At the HSE06 on r²SCAN geometries level, Ru substituting for Si at the 90° Shockley partial in silicon (Si) (space group No. 227) (Burgers vector 1/6⟨112⟩, line along ⟨110⟩, glide plane (111), core structure: glide set, with the single-period reconstruction, one defect per 15.4 Å of line) (remark: the same calculation in r2SCAN missed its lab check) shows a dislocation binding energy for a Fermi level 0.1 eV above the valence band maximum, positive if attractive of 0.77 eV and a dislocation binding energy for a Fermi level 0.98 eV above the valence band maximum, positive if attractive of 1.23 eV.

At the r²SCAN level, Au_Ga substitutional defect at a 90° Shockley partial with As core in gallium(III) arsenide (GaAs) (space group No. 216) (Burgers vector 1/6⟨112⟩, line along ⟨110⟩, glide plane (111), core structure: glide set, with the double-period reconstruction, one defect per 16.0 Å of line) (remark: this method missed its lab check in Si; includes the potential of a charged line, which depends on the cell) shows a binding energy to the dislocation (positive = attractive) for a mid-gap Fermi level, charge state -2 at the core and -1 in the bulk of 1.19 eV, a dislocation binding energy of the defect with charge -1, positive if attractive of 1.20 eV and a dislocation binding energy of the defect with charge -2, positive if attractive of 1.28 eV.

According to dielectric-dependent r²SCAN hybrid on r²SCAN geometries, Nb_Si substitutional defect at a 90° Shockley partial with C core in silicon carbide (SiC) (space group No. 216) (Burgers vector 1/6⟨112⟩, line along ⟨110⟩, glide plane (111), core structure: glide set, with the double-period reconstruction, one defect per 12.3 Å of line) (remark: the same calculation in r2SCAN missed its lab check in Si) has a dislocation binding energy of the defect with charge +1, positive if attractive of 0.99 eV.

At the dielectric-dependent r²SCAN hybrid on r²SCAN geometries level, Ge_In substitutional defect at a 30° Shockley partial with P core in indium(III) phosphide (InP) (space group No. 216) (Burgers vector 1/6⟨112⟩, line along ⟨110⟩, glide plane (111), core structure: glide set, with its core atoms paired along the line, one defect per 16.7 Å of line) (remark: the same calculation in r2SCAN missed its lab check in Si; includes the potential of a charged line, which depends on the cell) shows a dislocation binding energy of the defect with charge +1, positive if attractive of 0.18 eV.